Simulation summary

hydroxyl-terminated alpha-Al2O3(0001) with 5.1 terminal and 5.1 bridging OH groups per square nanometer, surface O atom (bonded to 3 Al; 2.5 Å below the adsorbate-free surface's top heavy atom) beside intact adsorbed aniline, surface coverage 0.73 nm⁻²; r²SCAN on r²SCAN+rVV10 geometries (remark: at best metastable, as a reacted form is lower; a bond of the surface opens); Bader charge of O (ground state) -1.65 e; Bader charge of O (with the core hole, counting its charge) -0.93 e
monoclinic hafnia in P21/c, monoclinic, complex of Ba incorporated on the Hf sublattice and the O vacancy, charge state 0, at the O site coordinated by 3 Hf at 2.04–2.14 Å; r2SCAN; Bader charge of O (one atom 2.5 Å from the defect's centre) -1.28 e; Bader charge of O (one atom 2.6 Å from the defect's centre) -1.34 e; Bader charge of O (one atom 2.7 Å from the defect's centre) -1.28 e; Bader charge of Hf (one atom 2.7 Å from the defect's centre) 2.56 e; Bader charge of O (one atom 2.8 Å from the defect's centre, the lower in value of 2 sorts there) -1.39 e; Bader charge of O (mean over 2 atoms 2.8 Å from the defect's centre, the higher in value of 2 sorts there) -1.33 e
cubic Y2O3 in Ia-3, Al on Y's site next to Hf on Y's site, charge +1, on the Y site with 6 O at 2.25 to 2.33 Å and the Y site with 6 O at 2.28 Å, atom: O with 1 Hf at 2.05 Å and 2 Y at 2.21 to 2.26 Å, 2.0 Å from the defect; r2SCAN; Bader charge of O (ground state) -1.40 e; change in the Bader charge of O (from the perfect crystal) 0.07 e
beta-Ga2O3 in C2/m, Mg on Ga's site next to interstitial Ga, charge 0, on the Ga site with 6 O at 1.94 to 2.08 Å, atom: O with 3 Ga at 1.91 to 1.93 Å and 1 Mg at 2.23 Å, 2.2 Å from the defect; r2SCAN; Bader charge of O (ground state) -1.33 e; change in the Bader charge of O (from the perfect crystal) -0.02 e
clean hexagonal La2O3(0001), O atom (bonded to H and C, and to La of the surface) of intact adsorbed acetic acid, surface coverage 0.83 nm⁻²; r²SCAN on r²SCAN+rVV10 geometries (remark: at best metastable, as a reacted form is lower); Bader charge of O (ground state) -1.18 e
adsorbate-free Al(111), O atom (in H2O; bonded to 2 H, and to Al of the surface) of reacted H2O2 (split into H2O (on Al) and O (on Al)), surface coverage 0.91 nm⁻²; r²SCAN on r²SCAN+rVV10 geometries (remark: other products may be lower); Bader charge of O (ground state) -1.36 e; Bader charge of O (with the core hole, counting its charge) -1.24 e; adsorbate's gain of Bader electrons with the core hole (which overstates the charge transfer) 0.75
ZrO2(-111) (monoclinic, hydroxylated, bridging OH at 4.5 nm⁻²), surface O atom (bonded to Zr, and to Hf of the adsorbate; 0.6 Å above the adsorbate-free surface's top heavy atom) beside the adsorbed product of the step O-H* + O-Hf(NMe2)3* → (O)2Hf(NMe2)2* + HNMe2 (earlier: Hf(NMe2)4 binds at O-H and loses NMe2 as HNMe2), surface coverage 0.75 nm⁻²; r²SCAN on r²SCAN+rVV10 geometries (remark: the product may have lower forms); Bader charge of O (ground state) -1.23 e; Bader charge of O (with the core hole, counting its charge) -0.74 e
rhombohedral LAO, complex of N incorporated on the O sublattice and Si incorporated on the Al sublattice, defect charge of 0; r2SCAN; Bader charge of O (mean over 2 atoms 3.5 Å from the defect's centre) -1.55 e
hydroxylated α-cristobalite SiO2(101) (single silanols, 4.9 OH/nm²), O atom (in C3H7O2V; bonded to C and V; accepting an H bond from O) of the adsorbed product of the step O-VO(OiPr)2* + H → O-VO(OiPr)* + iPrOH (earlier: VO(OiPr)3 binds at O-H and loses OiPr as iPrOH), surface coverage 0.61 nm⁻²; r²SCAN on r²SCAN+rVV10 geometries (remark: the product may have lower forms); Bader charge of O (ground state) -1.17 e; Bader charge of O (with the core hole, counting its charge) -0.71 e; adsorbate's gain of Bader electrons with the core hole (which overstates the charge transfer) 0.21
Au in Fm-3m, interstitial O at the intrinsic stacking fault on (111); r²SCAN (VASP); Bader charge of O (on the lowest site in the fault) -0.9 e; shortest O-Au distance (on the lowest site in the fault) 2.141 Å; Bader charge of O (far from the fault) -0.9 e; shortest O-Au distance (far from the fault) 2.141 Å; relaxation volume (far from the fault) 14.8 Å³
hexagonal boron nitride, complex of a N-on-B antisite and O incorporated on the N sublattice, at the measured lattice, charge +1, atom: O with 2 B at 1.38 Å, part of the defect; r2SCAN; Bader charge of O (ground state) -1.56 e
(0001)-oriented wurtzite-phase ZnO, surface-hydroxylated to 5.6 bridging OH groups/nm², surface O atom (bonded to H and 2 Zn; 0.2 Å above the adsorbate-free surface's top heavy atom) beside intact adsorbed EtSH, surface coverage 0.92 nm⁻²; r²SCAN on r²SCAN+rVV10 geometries (remark: the slab has an unscreened polarization field; at best metastable, as a reacted form is lower; a bond of the surface opens); Bader charge of O (ground state) -1.27 e; Bader charge of O (with the core hole, counting its charge) -0.81 e
hafnon (hafnium orthosilicate), complex of P incorporated on the Si sublattice and a Si-on-Hf antisite, charge -1, atom: O with 1 P at 1.50 Å and 1 Hf at 2.19 Å, 1.5 Å from the defect; r2SCAN; Bader charge of O (ground state) -1.47 e; change in the Bader charge of O (from the perfect crystal) 0.01 e
zircon (ZrSiO4), complex of P incorporated on the Si sublattice and the O vacancy, defect charge of -3; r2SCAN; Bader charge of O (one atom 3.3 Å from the defect's centre) -1.49 e; Bader charge of Si (one atom 3.4 Å from the defect's centre) 3.18 e; Bader charge of O (mean over 2 atoms 3.4 Å from the defect's centre) -1.50 e; Bader charge of O (one atom 3.5 Å from the defect's centre) -1.52 e; Bader charge of O (one atom 3.8 Å from the defect's centre) -1.49 e; Bader charge of O (one atom 3.9 Å from the defect's centre) -1.50 e
Ti2AlN in P63/mmc, hexagonal, bound O–vacancy pair, with the vacancy on the N site,, O adjacent to 6 Ti; r2SCAN; Bader charge of O -1.46 e; Bader volume of O 9.9 Å³
Si0.5Ge0.5(100)-(2×1), with one Cl on each dimer atom, O atom (bonded to Ru; one of 2 alike) of intact adsorbed RuO4, coverage 0.82 per nm²; r²SCAN on r²SCAN+rVV10 geometries (remark: one random arrangement of the alloy; at best metastable, as a reacted form is lower; a bond of the surface opens); Bader charge of O (ground state) -0.57 e